According to r²SCAN+rVV10//rev-vdW-DF2, the splitting of surface-bound TaBr5 into adsorbed TaBr4 and one bromine adatom on the silicon-terminated (10-12) face of TaSi2 precovered with 13.8 hydrogen atoms per square nanometer (slab area 1.53 × 10⁻¹⁴ cm² per cell) (remark: the same calculation in rev-vdW-DF2 missed its lab check on clean surfaces' barriers; any barrier to entering the layer is left out) has an energy of the transition state relative to the gas-phase reactant of -0.46 eV.
According to r²SCAN+rVV10//rev-vdW-DF2, the loss of one H atom from adsorbed Rh(CH2CHCH2)3 to the Rh(111) surface, leaving Rh(CH2CHCH2)2(CH2CHCH)* and H*, at an oxygen precoverage of 10.2 atoms per nm² (slab area 1.57 × 10⁻¹⁴ cm² per cell) (remark: the same calculation in rev-vdW-DF2 missed its lab check on clean surfaces' barriers; any barrier to entering the layer is left out; the slab's lower magnetic state isn't used) has an energy of the transition state relative to the gas-phase reactant of -1.20 eV.
At the RPBE//rev-vdW-DF2 level, the splitting of surface-bound SiH2Cl2 into adsorbed SiHCl2 and one hydrogen adatom on the silicon-terminated (111) face of NiSi2 precovered with 8.7 chlorine atoms per square nanometer (slab area 1.15 × 10⁻¹⁴ cm² per cell) (remark: the surface itself rearranges) shows an energy of the transition state relative to the gas-phase reactant of 3.01 eV.
At the optB88-vdW//rev-vdW-DF2 level, the dissociation of TiCl4* into TiCl3* and Cl* on the Si-terminated C54 TiSi2(111) surface precovered with 17.6 H atoms/nm² (slab area 1.36 × 10⁻¹⁴ cm² per cell) (remark: the same calculation in rev-vdW-DF2 missed its lab check on clean surfaces' barriers; the layer has a lower arrangement that the search missed; the barrier may be too high, as the path starts above the reactants' lowest state; the surface itself rearranges; the search may have missed a lower arrangement of the layer; may include a further rebuilding of the surface) shows an energy of the transition state relative to the gas-phase reactant of 0.26 eV.
According to r²SCAN+rVV10//rev-vdW-DF2, the reaction Al(N(CH3)2)3* → Al(N(CH3)2)2* + N(CH3)2* on Al/Ni-terminated NiAl(110) precovered with 1.2 iPr-dad per nm² (1.64 nm² cell, iPr-dad: 1,4-diisopropyl-1,4-diazabutadiene) (remark: the same calculation in rev-vdW-DF2 missed its lab check on clean surfaces' barriers; any barrier to entering the layer is left out) has an energy of the transition state relative to the gas-phase reactant of -1.46 eV.
At the r²SCAN+rVV10//rev-vdW-DF2 level, Si3H8* → SiH3SiH2SiH2* + H* over Si-terminated NbSi2(10-12) in the presence of 7.8 CH3O per nm² (slab area 1.53 × 10⁻¹⁴ cm² per cell) (remark: the same calculation in rev-vdW-DF2 missed its lab check on clean surfaces' barriers; the barrier may be too high, as the path starts above the reactants' lowest state; the surface itself rearranges; the layer rearranges into a higher form than its reference, and a lower one may exist) shows an energy of the transition state relative to the gas-phase reactant of 1.52 eV.
According to rev-vdW-DF2, the loss of one H atom from adsorbed (CH3)3CNH2 to the Mo(110) surface, leaving CH3C(CH2)(CH3)NH2* and H*, at a bromine precoverage of 5.3 atoms per nm² (slab area 1.12 × 10⁻¹⁴ cm² per cell) (remark: this method missed its lab check on clean surfaces' barriers; the layer rearranges into a higher form than its reference, and a lower one may exist; any barrier to entering the layer is left out) has an energy of the transition state relative to the gas-phase reactant of -0.13 eV.
At the rev-vdW-DF2 level, the loss of one H atom from adsorbed Si2H6 to the Ir(211) surface, leaving SiH3SiH2* and H*, at a fluorine precoverage of 12.8 atoms per nm² (slab area 1.09 × 10⁻¹⁴ cm² per cell) (remark: this method missed its lab check on clean surfaces' barriers; the layer rearranges into a higher form than its reference, and a lower one may exist; the barrier may be too low, as DFT didn't follow the whole path; an earlier saddle may be higher) shows an energy of the transition state relative to the gas-phase reactant of -0.85 eV.
At the RPBE//rev-vdW-DF2 level, decomposition of SiHCl3* to SiHCl2* + Cl* on Ru/Si-terminated RuSi(110) in the CsCl structure type, preloaded with 12.3 O/nm² (slab area 0.97 × 10⁻¹⁴ cm² per cell) (remark: the layer has a lower arrangement that the search missed; the barrier may be too high, as the path starts above the reactants' lowest state; the surface itself rearranges; counts from the reactant's rearranged layer; the top may be too high, as its layer is in a higher form than the reactant's; the search may have missed a lower arrangement of the layer; may include a further rebuilding of the surface) shows an energy of the transition state relative to the gas-phase reactant of 3.96 eV.
At the RPBE//rev-vdW-DF2 level, the reaction CH3CH2I* → CH3CHI* + H* on Ru(0001) precovered with 9.8 CO per nm² (1.02 nm² cell) (remark: any barrier to entering the layer is left out; further bonds break past the saddle) shows an energy of the transition state relative to the gas-phase reactant of 2.01 eV.
At the optB88-vdW//rev-vdW-DF2 level, the reaction Pt(CH2CHCH2)2* → Pt(CH2CHCH2)* + CH2CHCH2* on Si-terminated PtSi(011) (axes b < a < c) precovered with 5.7 I per nm² (slab area 1.58 × 10⁻¹⁴ cm² per cell) (remark: the same calculation in rev-vdW-DF2 missed its lab check on clean surfaces' barriers; the layer rearranges into a higher form than its reference, and a lower one may exist) shows an energy of the transition state relative to the gas-phase reactant of -0.51 eV and an energy of the transition state less that on the clean surface, both relative to the gas of 2.91 eV.
At the RPBE//rev-vdW-DF2 level, the reaction Co(EtCp)2* → Co(cyclo[C(CHCH3)CHCHCHCH])(EtCp)* + H* on Si-terminated CoSi2(111) precovered with 2.7 N(CH3)2 per nm² (1.49 nm² cell) shows an energy of the transition state relative to the gas-phase reactant of 1.78 eV and an energy of the transition state less that on the clean surface, both relative to the gas of 0.75 eV.
According to r²SCAN+rVV10//rev-vdW-DF2, the loss of one H atom from adsorbed SiH3OCH(CH3)2 to the Si/Ti-terminated Ti5Si3(0001) surface, leaving SiH2OCH(CH3)2* and H* (remark: the same calculation in rev-vdW-DF2 missed its lab check; the saddle has no imaginary mode on a rigid slab; run without spin, with rev-vdW-DF2's change with spin added; the program warned about an electronic state; the barrier may be too low, as DFT didn't follow the whole path; it probably has a faster way to split; the saddle is mainly another motion than the bond's breaking) has an energy of the transition state relative to the gas-phase reactant of -2.79 eV.
According to r²SCAN+rVV10//rev-vdW-DF2, MoO2Cl2(ads) → MoO2Cl(ads) + Cl(ads) on Si-terminated Mo3Si(110) at an Cl precoverage of 7.4 nm⁻² (slab area 1.35 × 10⁻¹⁴ cm² per cell) (remark: the same calculation in rev-vdW-DF2 missed its lab check on clean surfaces' barriers; the barrier may be too high, as the path starts above the reactants' lowest state; the layer rearranges into a higher form than its reference, and a lower one may exist; the saddle is mainly another motion than the bond's breaking) has an energy of the transition state relative to the gas-phase reactant of 0.40 eV and an energy of the transition state less that on the clean surface, both relative to the gas of 3.29 eV.
According to RPBE//rev-vdW-DF2, AlH(CH3)2* → AlH(CH3)* + CH3* on Al-terminated Al3Ta(110) with 3.6 N(CH3)2 nm⁻² preadsorbed (slab area 1.4 × 10⁻¹⁴ cm² per cell) (remark: the layer rearranges into a higher form than its reference, and a lower one may exist; any barrier to entering the layer is left out; only an estimate, as no saddle converged) has an energy of the transition state relative to the gas-phase reactant of 0.37 eV.
At the RPBE//rev-vdW-DF2 level, the reaction SiCl4* → SiCl3* + Cl* on Si-terminated tetragonal WSi2(112) precovered with 9.6 CO per nm² (1.24 nm² cell) (remark: the layer has a lower arrangement that the search missed; the barrier may be too high, as the path starts above the reactants' lowest state; the surface itself rearranges; counts from the reactant's rearranged layer; the top may be too high, as its layer is in a higher form than the reactant's; the search may have missed a lower arrangement of the layer; may include a further rebuilding of the surface; the layer is metastable; the barrier may be too low, as DFT didn't follow the whole path) shows an energy of the transition state relative to the gas-phase reactant of 1.93 eV.